Simulation summary

Formula	Case	Method	Remark	log10 of the barrier-crossing rate constant (k in s⁻¹) at 100 °C	log10 of the barrier-crossing rate constant (k in s⁻¹) at 200 °C	log10 of the barrier-crossing rate constant (k in s⁻¹) at 300 °C	log10 of the barrier-crossing rate constant (k in s⁻¹) at 400 °C
α-cristobalite SiO2(101) with 4.9 single silanols per nm²	reaction O-H* + O-AlMe(OiPr)* → (O)2Al(OiPr)* + CH4 (later ligand exchange; following O-H* + AlMe2(OiPr) → O-AlMe(OiPr)* + CH4; the grafted Al is bonded to one O and one OH of the surface), 1.63 nm² cell	transition-state theory on HSE06-D3(BJ)//r²SCAN+rVV10	r2SCAN+rVV10 missed its lab check on barriers	2.6	4.7	6.1	7.1